crystal	space group	case	theory	remark	result
Pt2AuZn8	Immm, #71	-	DFT-r2SCAN	-	V_zz at the Au nucleus -8.72 ×10²¹ V/m²; quadrupole asymmetry parameter for gold 0.41; Au quadrupolar coupling magnitude 115 MHz; maximum gold nuclear quadrupole resonance (NQR) frequency 59.3 MHz
Hg5Te4S	R3m, #160	p-type transport	r²SCAN + spin-orbit coupling	The undoped crystal's own electrons and holes change the coefficient by 10 μV/K or more up to 10¹⁹ per cm³ at 300 K, up to 10²⁰ at 600 K and up to 10²⁰ at 900 K, and the second set's often at heavier doping and lower temperature too. Those values, of which some even have their sign reversed, hang on the gap, and on giving electrons and holes the same relaxation time. r2SCAN usually makes a gap too narrow	maximum power factor divided by relaxation time at 300 K with a Seebeck coefficient magnitude of at least 100 μV/K 2.0 ×10¹⁰ W/(m K² s); maximum power factor divided by relaxation time at 900 K with a Seebeck coefficient magnitude of at least 100 μV/K 16 ×10¹⁰ W/(m K² s)
Sr2Pd3AuSb4	P-4m2, #115	-	DFT-r2SCAN	-	V_zz at the Au nucleus -3.45 ×10²¹ V/m²; quadrupole asymmetry parameter for gold 0.00
BaLa2TiN4	Cmcm, #63	-	HSE06 + spin-orbit coupling	-	intrinsic conductivity normalised by the relaxation time τ at 900 K 8.5e-05 ×10¹⁸ per Ω m s
La8Rh3Pt2	C2/m, #12	-	DFT-r2SCAN	-	V_zz at the Pt nucleus 8.76 ×10²¹ V/m²; quadrupole asymmetry parameter for platinum 0.70
Ba(BrO3)2·H2O	C2/c, #15	p-type transport	HSE06 + spin-orbit coupling	The holes are so heavy that they may hop rather than move in bands, which the calculation assumes	Seebeck coefficient S at T = 300 K and doping concentration 1e+18 cm⁻³ 760 uV/K; Seebeck coefficient S at T = 300 K and doping concentration 1e+19 cm⁻³ 561 uV/K; Seebeck coefficient S at T = 300 K and doping concentration 1e+20 cm⁻³ 363 uV/K; Seebeck coefficient S at T = 300 K and doping concentration 1e+21 cm⁻³ 165 uV/K
TbOsGa3	Pm-3m, #221	-	DFT-r2SCAN	-	lowest plasmon frequency 16.17 eV
Sb(0001) on Ta2O5(100) (B-type pentoxide structure)	-	-	r²SCAN+rVV10	this method failed a lab check: a work of adhesion's change between two substrates	contact angle 72 deg
CuInSeS	R3m, #160	-	DFT-r2SCAN	-	single-axis rms displacement u_rms (Cu, 298 K) 0.139 Å; single-axis rms displacement u_rms (In, 298 K) 0.113 Å; single-axis rms displacement u_rms (Se, 298 K) 0.113 Å; single-axis rms displacement u_rms (S, 298 K) 0.106 Å
double perovskite Ba2ScSbO6	-	La replacing Ba, optimal growth conditions for forming the defect	r²SCAN with HSE06 band edges	further charges may be stable	E_f(q = +1, E_F = E_VBM) -2.67 eV
AgIrO4	P-1	-	DFT-r2SCAN	-	absolute local spin moment on Ir including SOC 0.22 μ_B
Fe2Co3	R-3m, #166	-	r²SCAN + spin-orbit coupling	-	m_L(Fe) with spins along the c direction 0.052 μ_B; local orbital moment on Fe for spin quantisation along the a axis 0.054 μ_B
DyPdIn	P-62m, #189	-	DFT-r2SCAN	-	CIELAB red-green coordinate a* -3
LaI3	Cmcm	-	r²SCAN + spin-orbit coupling	-	Seebeck coefficient S of the undoped material at 900 K 751 uV/K
SmIrSb	Pnma, #62	193Ir Mössbauer parameters	DFT-r2SCAN	-	electric quadrupole splitting at the iridium nucleus 1.55 mm/s; V_zz at the Ir nucleus 9.63 ×10²¹ V/m²; quadrupole asymmetry parameter for iridium 0.53
Sc11Nb3O24	P1	Cl on O's site, site 1a at 0.47 0.15 0.01, in the growth that favours it most	r²SCAN with HSE06 band edges	further charges may be stable	defect formation energy at mid-gap 0.60 eV